Computed values

compound	symmetry	case	method	remark	result
diffusion of the interstitial O along the (113) twin boundary in C54 TiSi2	-	with a the shortest axis and c the longest	r²SCAN	not checked against measurements	migration barrier (along [1-10]) 1.81 eV; migration barrier (in the plane, perpendicular to [1-10]) 1.81 eV; migration barrier in the easiest direction minus the bulk's 1.35 eV; migration barrier in the easiest direction minus the bulk's, plus the segregation energy -0.76 eV
RuTi	Pm-3m	Mn migration by the vacancy mechanism, on Ru's site, paired with a vacancy of Ru	RPBE on r²SCAN geometries	not checked against measurements; an upper bound; activation energies built on it missed their lab check	migration barrier (in all three dimensions) 3.88 eV; top of the highest hop in which the guest moves (above the lowest guest-vacancy pair) 3.04 eV